Simulation summary

Q: What does the study of adsorption in BEEF-vdW (on RPBE's structures) give for AuLi2Ge(111) surface (space group No. 216)?
A: The BEEF-vdW ensemble spread in ΔE_ads(CO) is 0.23 eV.

Task: estimate the the study of adsorption in BEEF-vdW (on RPBE's structures) result for the (001) surface of Ta4MoC4 (space group I4/m).
Answer: BEEF-vdW ensemble spread in ΔE_ads(CO) 0.31 eV

Task: estimate the the study of adsorption in BEEF-vdW (on RPBE's structures) result for Ta4SiC2(130) surface (space group No. 63).
Answer: BEEF-vdW ensemble spread in ΔE_ads(CO) 0.18 eV

Q: What does the study of adsorption in BEEF-vdW (on RPBE's structures) give for the (10-10) surface of Zr2AlN (space group P63/mmc)?
A: The BEEF-vdW ensemble spread in ΔE_ads(CO) is 0.21 eV.

Q: What does the study of adsorption in BEEF-vdW (on RPBE's structures) give for the (111) surface of Pt3Al (space group Pm-3m)?
A: The BEEF-vdW ensemble spread in ΔE_ads(CO) is 0.21 eV.

Q: What does the study of adsorption in BEEF-vdW (on RPBE's structures) give for InPd4As(114) surface (space group No. 62)?
A: The BEEF-vdW ensemble spread in ΔE_ads(CO) is 0.14 eV.

Q: What does the study of adsorption in BEEF-vdW (on RPBE's structures) give for Ti5Si4(010) surface (space group No. 62)?
A: The BEEF-vdW ensemble spread in ΔE_ads(CO) is 0.20 eV.

Task: estimate the the study of adsorption in BEEF-vdW (on RPBE's structures) result for the (112) surface of MoB (space group I41/amd).
Answer: BEEF-vdW ensemble spread in ΔE_ads(CO) 0.14 eV

Task: estimate the the study of adsorption in BEEF-vdW (on RPBE's structures) result for GaPt3Y4(210) surface (space group No. 6) (slab: large).
Answer: BEEF-vdW ensemble spread in ΔE_ads(CO) 0.38 eV